DFT results

Formula  Space group  Case  Functional  E_vac − E_F [eV]
Ca4Ta3NbN8(141) surface  P2/m, No. 10  -  r2SCAN  1.71
Y2Mn3Fe  R-3m  (01-12) surface  r2SCAN  3.29
ZnAl6Si2(111) surface  C2/m, No. 12  -  r²SCAN+rVV10  4.24
Hf3Ge(001) surface  P4_2/n, No. 86  -  r2SCAN  4.21